First-principles data

compound	space group	case	functional	remark	result
SnPtS4	P2/m	sheet, 2 layers	PBE+D3(BJ)	-	average nearest-neighbor distance 2.427 Å; out-of-plane distance between the outermost atoms 8.173 Å; average spacing between neighboring layers 5.353 Å
Ta2AsP	Imm2, #44	(010) slab, 5.1 Å film	PBEsol	-	average nearest-neighbor distance 2.506 Å; vertical distance between the film's topmost and bottommost nuclei 3.385 Å; minimum interatomic distance 2.447 Å
β-MnO2	-	(100) slab, 8.9 Å film	PBE	not the ground state	average nearest-neighbor distance 1.851 Å; vertical distance between the film's topmost and bottommost nuclei 8.516 Å; minimum interatomic distance 1.824 Å
wolframite-type ScTaO4	-	(010) slab, 11.3 Å film	r²SCAN	-	average nearest-neighbor distance 1.930 Å; vertical distance between the film's topmost and bottommost nuclei 10.07 Å; minimum interatomic distance 1.862 Å
TiIrO4	Cmmm	(010) surface, 9.7 Å film	PBEsol	-	average nearest-neighbor distance 1.927 Å; vertical distance between the film's topmost and bottommost nuclei 8.924 Å; minimum interatomic distance 1.819 Å
CuSe2	Pnnm	(100) surface, 7.4 Å film	PBEsol	-	average nearest-neighbor distance 2.367 Å; vertical distance between the film's topmost and bottommost nuclei 6.853 Å; minimum interatomic distance 2.349 Å
β-brass (CuZn)	Pm-3m	(110) surface, 8.4 Å film	PBE	-	average nearest-neighbor distance 2.581 Å; vertical distance between the film's topmost and bottommost nuclei 6.712 Å; minimum interatomic distance 2.575 Å
Ta2NiS5	Cmcm, #63	nanosheet, 2 layers	PBE+D3(BJ)	-	average nearest-neighbor distance 2.343 Å; out-of-plane distance between the outermost atoms 10.18 Å; average spacing between neighboring layers 6.040 Å